amorphous Ga2O3, Ga atom (bonded to 5 O; 2.85 Å from the defect) at interstitial H (charge -1; as H on metal; nearest metals Ga at 1.6 Å, Ga at 2.8 Å, Ga at 2.9 Å, Ga at 3.0 Å and Ga at 3.2 Å)
functional: LAK on r2SCAN geometries
remark: such values missed their lab check; a learned potential made the glass; usually not the lowest form at this charge
NQCC C_Q for Ga-71: 15.0 MHz

amorphous Ga-Zn mixed oxide with a molar Ga-to-Zn ratio of 2:1, Ga atom (bonded to 4 O; 3.23 Å from the defect) at an O vacancy holding two H (charge 0; as two H on metals; the missing O was bonded to 2 Ga and 2 Zn; nearest metals Zn at 1.7 Å, Ga at 2.0 Å, Ga at 2.2 Å, Zn at 2.4 Å and Zn at 3.5 Å)
functional: HSE06 on r2SCAN geometries
remark: such values missed their lab check; a learned potential made the glass
NQCC C_Q for Ga-71: 11.7 MHz

amorphous In-Ga mixed oxide with a molar In-to-Ga ratio of 1:2, Ga atom (bonded to 5 O at 1.84 to 2.11 Å), defect-free, melt-quenched sample 7
functional: r2SCAN meta-GGA
remark: such values missed their lab check; a learned potential made the glass
NQCC C_Q for Ga-71: 14.9 MHz
electric-field-gradient (EFG) asymmetry η: 0.34

a-In–Ga–Zn–O with cation ratio In:Ga:Zn = 1:4:1, Ga atom (bonded to 4 O; 3.63 Å from the defect) at an O vacancy holding one H (charge +1; as H on metal; the missing O was bonded to 1 In, 1 Ga and 2 Zn; nearest metals Zn at 1.9 Å, Zn at 1.9 Å, In at 2.2 Å, Ga at 2.5 Å and Ga at 3.6 Å)
functional: r2SCAN meta-GGA
remark: such values missed their lab check; a learned potential made the glass
NQCC C_Q for Ga-71: 28.4 MHz
electric-field-gradient (EFG) asymmetry η: 0.23

amorphous Ga-Zn mixed oxide with a molar Ga-to-Zn ratio of 1:1, Ga atom (bonded to 5 O; 2.15 Å from the defect) at an O vacancy holding one H (charge -1; as H on metal; the missing O was bonded to 1 Ga and 3 Zn; nearest metals Zn at 1.7 Å, Zn at 1.9 Å, Ga at 2.2 Å, Zn at 2.6 Å and Ga at 3.2 Å)
functional: HSE06 on r2SCAN geometries
remark: such values missed their lab check; a learned potential made the glass; metals trap two of the electrons
NQCC C_Q for Ga-71: -4.6 MHz

amorphous Ga-Zn oxide (Ga:Zn = 5:1), Ga atom (bonded to 4 O at 1.84 to 1.90 Å) (the higher in coupling of 2 such), defect-free, quenched sample 7
functional: HSE06 on r2SCAN geometries
remark: such values missed their lab check; a learned potential made the glass; the sign means little, as η is near 1
NQCC C_Q for Ga-71: 18.1 MHz

amorphous In-Ga mixed oxide with a molar In-to-Ga ratio of 1:5, Ga atom (bonded to 5 O; 3.57 Å from the defect) at interstitial H (charge +1; as a hydroxyl; nearest metals Ga at 2.5 Å, In at 2.6 Å, Ga at 2.6 Å, Ga at 2.7 Å and In at 2.8 Å)
functional: LAK on r2SCAN geometries
remark: such values missed their lab check; a learned potential made the glass
NQCC C_Q for Ga-71: 14.4 MHz

a-In–Ga–Zn–O with cation ratio In:Ga:Zn = 2:3:1, Ga atom (bonded to 4 O; to 5 O without the defect; 3.99 Å from the defect) at an O vacancy (charge +2; the missing O was bonded to 1 In and 2 Ga; nearest metals Ga at 1.9 Å, Ga at 2.3 Å, In at 2.5 Å, In at 3.0 Å and Ga at 3.2 Å)
functional: HSE06 on r2SCAN geometries
remark: such values missed their lab check; a learned potential made the glass
NQCC C_Q for Ga-71: -22.3 MHz